Simulation summary

r2SCAN ΔSCF on r2SCAN+rVV10 geometries gives a surface Zr atom (bonded to 6 O; 1.3 Å below the adsorbate-free surface's top heavy atom) beside intact adsorbed GaMe3 on hydroxyl-covered monoclinic ZrO$_{2}$(-111) with a bridging OH density of 4.5 × 10¹⁴ cm⁻² (coverage 0.75 per nm²) (remark: its lab check passed, but had no case like this; its calibration, in a metal, may not carry over; a bond of the surface opens; less sure, as electrons probably drifted into a level that the hole pulls down; less sure for a transition metal in a compound) an E$_{B}$(Zr 3d5/2) (adsorbate-free surface E$_{vac}$ = 0, calibrated to one experimental line) of 186.46 eV.